Calculated properties

HSE predicts that a titanium atom occupying a zirconium lattice site (next to 1 B and 5 N) in Zr5BN4 (I4/m) (1/15 substitution) has a density of states N(E) averaged over approximately E_F ± 0.4 eV of 0.231 states/eV per atom. rMS-RPBEl predicts that IrGe4 (P3121) has a density of states N(E) averaged over approximately E_F ± 0.4 eV of 0.235 states/eV per atom. r²SCAN gives Rh5Ge2Si (Pbam) a density of states N(E) averaged over approximately E_F ± 0.4 eV of 0.491 states/eV per atom. GGA-PBEsol predicts that an arsenic atom occupying a tin lattice site (site 2 of 3) in Pd5Sn7 (I4mm) (1/21 substitution) has a density of states N(E) averaged over approximately E_F ± 0.4 eV of 0.396 states/eV per atom. GGA-PBEsol predicts that a neutral arsenic-on-ruthenium antisite in MnRu2As (P4/mmm) (supercell of 32 atoms) has a density of states N(E) averaged over approximately E_F ± 0.4 eV of 0.665 states/eV per atom, a spin polarisation in the vicinity of the Fermi level of 33.79 %, a total magnetic moment per cell of 29.27 μB and a maximum site-projected spin moment of 3.271 μB. r²SCAN gives a tin atom occupying an aluminum lattice site in W5MoAl2 (P-4m2) (1/8 substitution) a density of states N(E) averaged over approximately E_F ± 0.4 eV of 0.403 states/eV per atom. r²SCAN gives TiZnGa (P63/mmc) a density of states N(E) averaged over approximately E_F ± 0.4 eV of 0.418 states/eV per atom. r2SCAN+SOC predicts that an arsenic atom occupying a germanium lattice site in YCoRuGe2 (I-4m2) (25% As substitution) has a density of states N(E) averaged over approximately E_F ± 0.4 eV of 0.419 states/eV per atom. HSE gives a chlorine atom occupying a sulfur lattice site (4-fold site) in trivanadium tetrasulfide (V3S4) (P63/m) (1/16 substitution) a density of states N(E) averaged over approximately E_F ± 0.4 eV of 0.174 states/eV per atom. rev-vdW-DF2 gives SnSiS2Se2 (P-1) a density of states N(E) averaged over approximately E_F ± 0.4 eV of 0.147 states/eV per atom. GGA-PBEsol predicts that Cd substituting for In (site 2 of 3) in MgLa2Zn3In4 (C222) (1 in 12) has a density of states N(E) averaged over approximately E_F ± 0.4 eV of 0.372 states/eV per atom. HSE predicts that Ga substituting for Sn (site 2 of 3) in La2Ni3IrSn4 (C222) (1 in 12) has a density of states N(E) averaged over approximately E_F ± 0.4 eV of 0.504 states/eV per atom. GGA-PBEsol gives a manganese atom occupying an iron lattice site in WFe2Ni (P4/mmm) (1/16 substitution) a density of states N(E) averaged over approximately E_F ± 0.4 eV of 0.862 states/eV per atom, a spin polarisation in the vicinity of the Fermi level of -21.14 %, a total magnetic moment per cell of 13.08 μB and a maximum site-projected spin moment of 1.297 μB. AM05 predicts that a mercury atom occupying a copper lattice site in LuFe4Cu3O12 (Im-3) (1/6 substitution) has a density of states N(E) averaged over approximately E_F ± 0.4 eV of 0.566 states/eV per atom, a total magnetic moment per cell of 22.55 μB and a maximum site-projected spin moment of 2.602 μB. r²SCAN predicts that an aluminum atom occupying a silicon lattice site in Sc4SiAsS2 (P2/m) (1/4 substitution) has a density of states N(E) averaged over approximately E_F ± 0.4 eV of 0.298 states/eV per atom. r2SCAN+rVV10 predicts that a neutral copper-on-aluminum antisite in ZrCuAl2 (C2/m) (supercell of 36 atoms) has a density of states N(E) averaged over approximately E_F ± 0.4 eV of 0.385 states/eV per atom. HSE gives Au2Cu3InSn6 (P-3m1) a density of states N(E) averaged over approximately E_F ± 0.4 eV of 0.345 states/eV per atom. PBEsol+D3 predicts that La2Zn3Ag5 (C2) has a density of states N(E) averaged over approximately E_F ± 0.4 eV of 0.653 states/eV per atom. r2SCAN+D3(BJ) predicts that S substituting for Te (site 1 of 3) in ZrTe3 (P21/m) (1 in 24) has a density of states N(E) averaged over approximately E_F ± 0.4 eV of 0.239 states/eV per atom. DFT-LDA gives ZrNb3CN3 (P3m1) a density of states N(E) averaged over approximately E_F ± 0.4 eV of 0.385 states/eV per atom. MS-B86bl predicts that a neutral cadmium vacancy defect in ZrCd (P4/nmm) (supercell of 36 atoms) has a density of states N(E) averaged over approximately E_F ± 0.4 eV of 0.731 states/eV per atom. r²SCAN predicts that a neutral Ge vacancy in MnGaGe (I4/mmm) (30-atom cell) has a density of states N(E) averaged over approximately E_F ± 0.4 eV of 0.485 states/eV per atom, a spin polarisation in the vicinity of the Fermi level of -23.95 %, a total magnetic moment per cell of 31.45 μB and a maximum site-projected spin moment of 3.401 μB. r2SCAN+rVV10 gives Ge substituting for Al in HfNb2Al2 (P4/mbm) (1 in 12) a density of states N(E) averaged over approximately E_F ± 0.4 eV of 0.574 states/eV per atom. r2SCAN+SOC gives a zirconium atom occupying a copper lattice site in Cu3Au-type PtCu3 (1/24 substitution) a density of states N(E) averaged over approximately E_F ± 0.4 eV of 0.323 states/eV per atom.